Computed values

compound, space group, theory, result
Na2CuAs, Cmcm, r2SCAN, average atomic basin volume of sodium from Bader analysis 10.2 Å^3; average atomic basin volume of copper from Bader analysis 22.9 Å^3; average atomic basin volume of arsenic from Bader analysis 39.5 Å^3
Y8AuGe3Te4, R-3m, r2SCAN+rVV10, (ρλ)_max (worst transport axis) 46.3 ×10⁻¹⁶ Ω m²